Calculated properties

Hf₀.₅Zr₀.₅O₂:Lu (6.25 cat%) in the monoclinic P21/c phase with compensating V_O on 1.56% of sites (clamped to the polar phase's (001) plane at +2% biaxial strain, in its own lowest orientation, one quasi-random Hf15Zr15Lu2O63 cell) was studied in r2SCAN+rVV10, where its mean Born effective charge on Lu atoms equals 3.78 e, its mean Born effective charge on Hf atoms equals 5.14 e, its mean Born effective charge on Zr atoms equals 5.23 e and its mean Born effective charge on O atoms equals -2.59 e. monoclinic (P21/c) HfO2 with Lu on 6.25% of the cation sites and compensating vacancies on 1.56% of the O sites (clamped to the polar phase's (001) plane at 0% biaxial strain, in its own lowest orientation, one quasi-random Hf30Lu2O63 cell) was studied in r2SCAN+rVV10, where its mean Born effective charge on Lu atoms equals 3.79 e, its mean Born effective charge on Hf atoms equals 5.11 e and its mean Born effective charge on O atoms equals -2.55 e. Within r2SCAN+rVV10, P42/nmc-phase ZrO₂ whose cation sites are 18.8% Lu and whose O sites are 4.69% vacant, the vacancies compensating the dopant (stress-free, one quasi-random Zr26Lu6O61 cell) (remark: nearer to cubic than to tetragonal) is found to have a mean Born effective charge on Lu atoms of 3.92 e, a mean Born effective charge on Zr atoms of 5.36 e and a mean Born effective charge on O atoms of -2.67 e. Lu-substituted polar orthorhombic Hf₀.₅Zr₀.₅O₂ with Lu on 6.25% of cation sites and 1.56% of the O sites vacant to compensate it (stress-free, one quasi-random Hf15Zr15Lu2O63 cell) was studied in r2SCAN+rVV10, where its mean Born effective charge on Lu atoms equals 3.86 e, its mean Born effective charge on Hf atoms equals 5.21 e, its mean Born effective charge on Zr atoms equals 5.30 e and its mean Born effective charge on O atoms equals -2.63 e. Within r2SCAN+rVV10, monoclinic ZrO₂, space group P21/c, with Lu on 12.5% and Ta on 12.5% of cation sites (stress-free, one quasi-random Zr24Lu4Ta4O64 cell) is found to have a mean Born effective charge on Lu atoms of 3.87 e, a mean Born effective charge on Zr atoms of 5.31 e, a mean Born effective charge on Ta atoms of 6.31 e and a mean Born effective charge on O atoms of -2.63 e. Within r2SCAN+rVV10, ZrO₂:Lu (6.25 cat%) in the monoclinic P21/c phase with compensating V_O on 1.56% of sites (stress-free, one quasi-random Zr30Lu2O63 cell) is found to have a mean Born effective charge on Lu atoms of 3.82 e, a mean Born effective charge on Zr atoms of 5.27 e and a mean Born effective charge on O atoms of -2.63 e. P42/nmc-phase ZrO₂ whose cation sites are 6.25% Lu and whose O sites are 1.56% vacant, the vacancies compensating the dopant (clamped to the polar phase's (001) plane at -2% biaxial strain, in its own lowest orientation, one quasi-random Zr30Lu2O63 cell) was studied in r2SCAN+rVV10, where its mean Born effective charge on Lu atoms equals 3.97 e, its mean Born effective charge on Zr atoms equals 5.44 e and its mean Born effective charge on O atoms equals -2.72 e. t-phase Hf₀.₅Zr₀.₅O₂ (space group P42/nmc) with 12.5 cation% Lu and 12.5 cation% Ta (stress-free, one quasi-random Hf12Zr12Lu4Ta4O64 cell) was studied in r2SCAN+rVV10, where its mean Born effective charge on Lu atoms equals 3.98 e, its mean Born effective charge on Hf atoms equals 5.33 e, its mean Born effective charge on Zr atoms equals 5.41 e, its mean Born effective charge on Ta atoms equals 6.05 e and its mean Born effective charge on O atoms equals -2.64 e.